{"formula": "Ruddlesden-Popper dibarium stannate", "xc": "DFT-r2SCAN", "shallow-donor binding energy in the hydrogenic effective-mass approximation [meV]": 26.2, "orbit radius of a donor electron in the hydrogenic model [angstrom]": 15.9, "static dielectric constant for point-charge screening": 17.2}
{"formula": "orthorhombic ordered ZnSe0.75S0.25", "sg": "Pmm2", "xc": "r2SCAN+rVV10", "shallow-donor binding energy in the hydrogenic effective-mass approximation [meV]": 24.9, "orbit radius of a donor electron in the hydrogenic model [angstrom]": 31.7, "static dielectric constant for point-charge screening": 9.1}
{"formula": "breyite (CaSiO3)", "sg": "P-1", "xc": "DFT-r2SCAN", "shallow-donor binding energy in the hydrogenic effective-mass approximation [meV]": 146.2, "orbit radius of a donor electron in the hydrogenic model [angstrom]": 6.1, "static dielectric constant for point-charge screening": 8.6}
{"formula": "LiNbO3-type ZnSnO3", "sg": "R3c", "xc": "DFT-PBEsol", "shallow-donor binding energy in the hydrogenic effective-mass approximation [meV]": 11.6, "orbit radius of a donor electron in the hydrogenic model [angstrom]": 38.3, "static dielectric constant for point-charge screening": 16.3}